Formula & System & Functional & Remark & Mo-Cl distance in the transition state (breaking bond) [Å] & Magnitude of the transition state's imaginary frequency (rigid slab) [cm-1] & Net Bader charge on the adsorbate in the transition state [e] & Zero-point correction to the forward barrier [eV] \\
\hline
MoO2Cl2* → MoO2Cl* + Cl* on Mo(321) precovered with 16.2 B/nm² & in-plane cell area 1.11 nm² & rev-vdW-DF2 & the barrier may be far too high, as the path may not begin at the reactant's lowest pose; the search may have missed a lower arrangement of the layer & 3.23 & 102 & -1.36 & -0.02 \\